Computed values

## Hf2In (space group P21/m)
PBEsol results
remark: doubtful: it relaxed to a cell whose proportions differ from the given one's by over 8%
B0: 112 GPa

## C1b MnPtSn
PBEsol results
B0: 120 GPa

## Hf2Ni2AlSb (space group I-42d)
r2SCAN results
B0: 139 GPa

## Sn3SiGe4C8 (space group Fmm2)
PBEsol results
B0: 168 GPa

## RhCo2Al4 (space group R-3m)
PBEsol results
B0: 161 GPa

## Sr2Pd2Bi3 (space group C2/m)
PET-MAD-S 1.6 (machine-learned potential) results
B0: 48 GPa

## BaMgSi (space group Pnma)
r2SCAN results
B0: 36 GPa

## Ti3GeC (space group Cmcm)
SevenNet-l3i5 (machine-learned potential) results
B0: 151 GPa

## Hf2ZrPt3Al3 (space group Amm2)
PBEsol+SOC results
B0: 173 GPa

## TiNbSi4 (space group C2/m)
PBEsol results
B0: 153 GPa

## Ca5AuZn4 (space group P4/mmm)
vdW-DF-C09 results
B0: 44 GPa

## KRhSeS (space group C2/m)
PET-OMat-S (machine-learned potential) results
B0: 57 GPa